First-principles data

LuLaO₃ (Imma) by PBEsol => atomic volume 14.5 Å3/atom
Zr₃S₂Se₄ (P-3m1), neutral Zr vacancy (next to 6 Se), 36 atoms per supercell, pure elements as reference by LDA (remark: doubtful: it includes the strain energy of another functional's geometry) => E_form 7.55 eV
Mo₂WNb (Cmm2) by PBE => atomic volume 16.4 Å3/atom
ZrTiSi2, (100) film, about 10 Å thick (on the ordered crystal's own axes), with Hf for the outermost Zr by PBEsol => average nearest-neighbour interatomic distance 2.551 Å, vertical height h between the lowest and highest atoms 8.636 Å, distance from a substituted site to the nearest host atom in the film 2.588 Å
orthorhombic SrH₂, (001)-oriented surface, 14.4 Å thin film by optB88-vdW => E_vac − E_CBM 1.47 eV
2H-ZnSe, (10-10)-oriented surface, 13.8 Å thin film by HSE06@PBE => E_vac − E_CBM 3.69 eV [expt.: ZnSe (F-43m): electron affinity = 4.09 eV (300 K)]
Co (Fm-3m), (111) surface, 10.2 Å film by PBEsol => magnetic moment 1.67 μ_B/atom
scotlandite (PbSO₃), (010)-oriented surface, 8.0 Å thin film by RPBE => E_vac − E_CBM 3.12 eV
Al₂Fe₃Si₃ (P-1), (010)-oriented surface, 11.8 Å thin film by LDA (remark: doubtful: it includes the strain energy of another functional's geometry) => surface energy 2.19 J m-2
AlScN₂ (R3m), neutral Al vacancy, 28 atoms per supercell, pure elements as reference by PBE => E_form 8.19 eV
HgMn₂S₃ (Imm2), (100)-oriented surface, 8.1 Å thin film by PBE => maximum atom-resolved spin moment 4.214 μB
SnHfO₄ (Cmmm), (010)-oriented surface, 6.9 Å thin film by PBE => calculated energy band gap 2.60 eV
GaInSSe (P6₃mc), atomically thin sheet, number of layers: 1 by RPBE+D3 (remark: doubtful) => E_vac − E_CBM 4.20 eV
GeSiO₄ (P2₁), (100)-oriented surface, 4.3 Å thin film by LAK => E_vac − E_CBM 3.89 eV
AlGa₂AsSb₂ (Imm2) by PBE => VRH shear modulus G 31.33 GPa, VRH Young's modulus 77.88 GPa, isotropic Poisson ratio (VRH) 0.243, HV (empirical estimate) 4.731 GPa, vL (polycrystal) 4.374 km s⁻¹, transverse elastic wave velocity in the polycrystal 2.549 km s⁻¹
MoC (P6₃/mmc), (10-10)-oriented surface, 5.0 Å thin film by rVV10 (remark: doubtful: it includes the strain energy of another functional's geometry) => surface energy 2.55 J m-2
Sn₃CuAu₂ (P-3m1), (10-10)-oriented surface, 7.4 Å thin film by PBEsol => average nearest-neighbour interatomic distance 2.663 Å, film thickness measured between the outermost atomic centers 5.964 Å, minimum interatomic distance 2.599 Å
IrWO5 (Amm2) by r2SCAN (remark: doubtful: it includes the strain energy of another functional's geometry) => E_form -1.49 eV per atom
Al₃GaAs₂Sb₂ (Pm) by PBE+D3 => atomic volume 26.4 Å3/atom
ScBiSeTe₂, neutral Te vacancy (next to 1 Bi and 2 Sc) in a sheet, cell size N_atoms = 20 by HSE06 => calculated E_gap (HOMO-LUMO) 0.644 eV
Co₅Gd (P6/mmm) by PBE => DOS within ~0.4 eV of EF 1.363 states/eV per atom, spin polarisation of the electronic states near the Fermi level -69.19 %, maximum atom-resolved spin moment 6.737 μB
MoSeTe (P6₃mc), atomically thin sheet, 3-layer-thick film by LDA (remark: doubtful) => IP 5.52 eV
Sn₃Ag₅PdCo₃ (P3m1) by MACE-MPA-0 (machine-learned potential) => atomic volume 17.0 Å3/atom
BaSi (Cmcm), (001) surface, 12.5 Å film by PBE => surface energy 0.48 J m-2
rock-salt SrS (Fm-3m), neutral Sr vacancy, cell size N_atoms = 32 by PBE => mean outward displacement of first-shell atoms from the defect site 0.112 Å, largest host-atom relaxation distance 0.112 Å
Ga6TeSe5, neutral Se vacancy (site 3 of 3) in a sheet, 36-atom cell by PBEsol (remark: doubtful) => E_vac − E_CBM 4.53 eV
Pt₄GeSi₃ (P2₁/m) by LDA (remark: doubtful: it includes the strain energy of another functional's geometry) => E_form -0.66 eV per atom
Ag₂Cd₂AsPO₈ (Amm2) by LDA => atomic volume 12.5 Å3/atom
Al₅P₂As₃ (Cm), (010)-oriented surface, 7.9 Å thin film by PBE (remark: doubtful: it includes the strain energy of another functional's geometry) => surface energy 0.78 J m-2
B4SbAs3 (P-43m) by HSE03 (remark: doubtful: it includes the strain energy of another functional's geometry) => excess enthalpy over a mechanical mixture of F-43m BAs and F-43m BSb 52.63 meV atom⁻¹
InNbO4 (P2/c), (001) surface, 5.2 Å film by PBE0@PBE => calculated energy band gap 5.16 eV
Pd₆Ge₂Si (P-62m), (10-10)-oriented surface, 11.6 Å thin film by PBE => work function 4.63 eV